Simulation summary

Pb6S2Se3Te in P-3m1, neutral S interstitial, 36-atom cell, from the pure elements by r²SCAN+SOC (remark: doubtful: it includes the strain energy of another functional's geometry) -> ΔE_f 1.33 eV
Lu3 Ni2 Pb3 Pd1 in P-62m, #189 by LDA -> density of states within about 0.4 eV of the Fermi energy 0.464 states/eV per atom
Nb13 W3 in Amm2, #38, neutral Vac(Nb) (site 7 of 7), 32-atom cell by r²SCAN -> density of states within about 0.4 eV of the Fermi energy 1.083 states/eV per atom
As1 Ga5 N4 in R3m, #160, C(N) (site 2 of 4), 1 in 16 by HSE06 (remark: doubtful) -> ΔE_sub 1.13 eV
spinel GeCu2O4 in I41/amd, Cr substituting for Cu, 1 in 8 by PBEsol (remark: doubtful: it relaxed to a cell whose proportions differ from the given one's by over 8%) -> cell spin magnetic moment 2.356 μB, maximum site-projected spin moment 2.438 μB
I1 Li1 Ni2 O6 in R3, #146 by r²SCANh -> calculated maximum bandgap in the neighbourhood of the Fermi energy 2.935 eV, calculated occupied-unoccupied gap 2.935 eV, maximum site-projected spin moment 1.701 μB
Al4Zr2C5 in R-3m, Bi substituting for Zr, 1 in 6 by HSE06 (remark: doubtful: it includes the strain energy of another functional's geometry) -> ΔE_sub 7.56 eV
BaCoSi in P4/nmm, neutral Si vacancy, 24-atom cell by r²SCAN (remark: doubtful) -> cell spin magnetic moment 4.179 μB
Sn2 Sr1 Te3 in Pmc21, #26, (110) facet, 8.0 Å film by HSE06 -> surface energy per unit area 0.26 J/m²
FeAl3Si2 in Pbcn, Zn substituting for Fe, 12.5% Zn by HSEsol -> density of states within about 0.4 eV of the Fermi energy 0.195 states/eV per atom
Au1 Hf3 Sb2 Zr3 in P-62m, #189, (10-10) facet, 20.0 Å film by EV93 -> workfunction 3.55 eV
K3H2F in Immm, (100) surface, 9.7 Å film by SevenNet-l3i5 (machine-learned potential) -> surface energy per unit area 0.40 J/m²
Ca6TiO8 in Fm-3m, N substituting for O (5-fold site), 6.25% N by HSE06 (remark: doubtful: the cells may be in different spin or electronic states, so their differences needn't come from the stated change) -> calculated maximum bandgap in the neighbourhood of the Fermi energy 2.338 eV, calculated occupied-unoccupied gap 1.609 eV
Mn1 Pd1 Te2 in R3m, #160, two-dimensional structure, 1 layer by r²SCAN+rVV10 -> cleavage energy 0.43 J/m²
Sr6NiPt in P312 by LDA (remark: doubtful: the average over energy may be far from the value at the Fermi level itself, and can even change the other way) -> density of states within about 0.4 eV of the Fermi energy 0.634 states/eV per atom
Nb4SiBi2, (100) film, about 10 Å thick (on the ordered crystal's own axes), with V for the outermost Nb by HSE03 -> calculated VBM–CBM gap 0.00 eV
Cr1 Hf2 N3 in P-3m1, #164, Fe(Cr), 1 in 8 by PBEsol -> ΔE_sub 1.03 eV
L12 VRh3, (311) facet, 6.8 Å film by PBEsol -> density of states within about 0.2 eV of the Fermi energy 1.145 states/eV per atom
Ag3 Nb1 S2 Se2 in Cmm2, #35, Mo(Nb), 1 in 4 by DD-r²SCANH -> cell spin magnetic moment 1 μB, maximum site-projected spin moment 0.843 μB
MoCr, (110) film, about 10 Å thick by PBEsol -> density of states within about 0.2 eV of the Fermi energy 0.971 states/eV per atom
Cu2 Pd3 in P4/mmm, #123, (001) facet, 9.0 Å film by PBEsol -> workfunction 5.25 eV
delafossite PdCoO2, Nb(Co), 14.3% Nb by PBEsol -> unit-cell parameter a 2.826 Å, c 18.07 Å, average distance from the impurity site to the 6 nearest atoms 2.012 Å, relative variation of the volume per atom 3.345 %
Co3 Ta1 in I4/mmm, #139 by HISS -> density of states within about 0.4 eV of the Fermi energy 0.289 states/eV per atom, spin polarisation near the Fermi level -8.83 %, maximum site-projected spin moment 1.876 μB
S2 Sn1 Te2 Zr1, Sb(S) (next to 2 Sn and 1 Zr) in a sheet, 1 in 12 by HSE06 (remark: doubtful: this method may have relaxed the cell to another structure than the given one) -> ΔE_sub 1.44 eV
Sn4CdHgSe2Te4 in C2 by LDA (remark: doubtful: it includes the strain energy of another functional's geometry) -> heat of formation -0.24 eV atom⁻¹
AgZn7Ga4 in P-3m1, Mg substituting for Ag, 1 in 4 by PBEsol -> ΔE_sub -0.17 eV
SiTe2, sheet by HSE06 -> unit-cell parameter a 6.804 Å, unit cell dimension b 9.028 Å, vertical height h between the lowest and highest atoms 3.704 Å
Ag2 Ni1 O2 Se2 Sr2 in I4/mmm, #139, (100) facet, 7.9 Å film by HSE06 -> ionization potential (IP) 3.62 eV
Mo2RuSe4 in P-1, W substituting for Mo (site 1 of 2), 1 in 8 by GFN1-xTB (tight binding) -> calculated occupied-unoccupied gap 0.089 eV
Hf1 Pt1 Ru1 Si2 in I-4m2, #119, (100) facet, 5.9 Å film by HSE06 -> calculated VBM–CBM gap 0.00 eV
Fe4 Ga1 Zn1 in C2/m, #12 by PBEsol+SOC -> net magnetization 1.49 μ_B/atom
D022 TaAl3 in I4/mmm, Ir substituting for Ta, 1 in 9 by LDA (remark: doubtful: it includes the strain energy of another functional's geometry) -> ΔE_sub 0.09 eV